{"compound": "MnTiO3", "space_group": "P-1", "method": "r2SCAN+U shifted to the HSE06 gap", "zero-frequency electronic refractive index": 2.26, "optical permittivity ε_opt": 5.09, "n(589 nm)": 2.38, "long-wavelength birefringence": 0.232, "birefringence value (Δn) at λ = 589 nm": 0.284, "constringence": 12, "experiment": "MnTiO3 (pyrophanite): refractive index 2.48 (at 589 nm, anisotropic crystal); MnTiO3 (pyrophanite, R-3): size of the birefringence 0.27 (at 589 nm)"}
{"compound": "CoMnWO6", "space_group": "P-31c", "method": "r2SCAN+U shifted to the HSE06 gap", "zero-frequency electronic refractive index": 2.46, "optical permittivity ε_opt": 6.03, "n(589 nm)": 2.62, "long-wavelength birefringence": 0.196, "birefringence value (Δn) at λ = 589 nm": 0.224, "constringence": 10}
{"compound": "Ba2CdCl6", "space_group": "P21/c", "method": "r2SCAN+rVV10 shifted to the HSE06 gap", "zero-frequency electronic refractive index": 1.78, "optical permittivity ε_opt": 3.18, "n(589 nm)": 1.81, "long-wavelength birefringence": 0.024, "birefringence value (Δn) at λ = 589 nm": 0.026, "constringence": 42}
{"compound": "C9H6BrNO2", "space_group": "P21/c", "method": "r2SCAN+rVV10 shifted to the HSE06 gap", "zero-frequency electronic refractive index": 1.84, "optical permittivity ε_opt": 3.39, "n(589 nm)": 1.91, "long-wavelength birefringence": 0.520, "birefringence value (Δn) at λ = 589 nm": 0.601, "constringence": 16}